amorphous SiO2 with a surface OH density of 4.1 nm⁻², C atom (in a molecule with no bond to the surface; bonded to 3 H and C; one of 2 alike) of intact adsorbed acetone, coverage 0.69 × 10¹⁴ cm⁻² | r²SCAN ΔSCF on r²SCAN+rVV10 geometries (remark: not checked against measurements; one small patch, and a learned potential made the glass; the surface is metastable, as it has a lower form; at best metastable, as a reacted form is lower) | core-level C 1s binding-energy shift (relative to C bonded to 3 H and C in gaseous acetone): -0.08 eV | initial-state part of the C 1s shift (relative to C bonded to 3 H and C in gaseous acetone): 0.71 eV | final-state (screening) part of the C 1s shift (relative to C bonded to 3 H and C in gaseous acetone): -0.79 eV